LaFe4P12 in Im-3, -2.4% uniaxial strain along [111] / PW91 / DOS near E_F (about ±0.4 eV) 0.303 states/eV per atom
trigonal ordered Mo0.5W0.5N in P3m1 / LDA / DOS near E_F (about ±0.4 eV) 0.460 states/eV per atom
Mo2TiN3 in P2/m, on the lattice of Zr2TiN3 / PBE / DOS near E_F (about ±0.4 eV) 0.765 states/eV per atom
monoclinic SnGeSi4As8 in Pm / r2SCAN+D3(BJ) / DOS near E_F (about ±0.4 eV) 0.243 states/eV per atom
trigonal Mo3VS4Se4 in P3m1 / PBE+D3(BJ) / DOS near E_F (about ±0.4 eV) 0.145 states/eV per atom / spin polarization around the Fermi energy -19.02 % / maximum local spin moment 0.768 μB
ZrMoN2 in P3m1, +1.12% shear strain between [0001] and [1-100] / LDA / DOS near E_F (about ±0.4 eV) 0.424 states/eV per atom
hexagonal NbWMo2S8 in P-6m2, P = 1 GPa / r2SCAN+rVV10+SOC / DOS near E_F (about ±0.4 eV) 0.181 states/eV per atom
tetragonal Sr3CuFe2O6 in P4/mmm, (001) biaxial strain, ε = +1.6% / PBE / DOS near E_F (about ±0.4 eV) 0.418 states/eV per atom / spin polarization around the Fermi energy -62.06 % / maximum local spin moment 2.978 μB
trigonal TiCrAlC in P3m1 / LDA / DOS near E_F (about ±0.4 eV) 0.615 states/eV per atom
trigonal TiTa7Al2C6 in P3m1, (0001) biaxial strain, ε = -0.5% / PBEsol / DOS near E_F (about ±0.4 eV) 0.247 states/eV per atom / E_strained − E_unstrained 1.099 meV/atom / mean biaxial stress (tension positive) -2.591 GPa
Pd5In in Pmm2 / PBEsol (remark: doubtful) / DOS near E_F (about ±0.4 eV) 1.061 states/eV per atom
cubic MnS2 in Pa-3, moments aligned ferromagnetically / PBEsol / DOS near E_F (about ±0.4 eV) 0.659 states/eV per atom / spin polarization around the Fermi energy -94.87 % / maximum local spin moment 1.032 μB; vs lab value: MnS2 (pyrite, Pa-3): ordered moment 5 μB (for Mn)
monoclinic AgCu3As4S4 in Pm, -3% (001) biaxial strain, out-of-plane dimension fixed / PBEsol / DOS near E_F (about ±0.4 eV) 0.100 states/eV per atom / E_strained − E_unstrained 20.31 meV/atom / mean biaxial stress (tension positive) -5.713 GPa
trigonal ordered Ta0.5Nb0.5N in P321 / PBEsol / DOS near E_F (about ±0.4 eV) 0.122 states/eV per atom
trigonal Hf3TiAl2C2 in P-3m1, ordered, space group P-3m1, 0% unlike pairs / r2SCAN+rVV10 / DOS near E_F (about ±0.4 eV) 0.314 states/eV per atom
CuGe2Sn3O6 in P4mm / LDA (remark: doubtful) / DOS near E_F (about ±0.4 eV) 0.141 states/eV per atom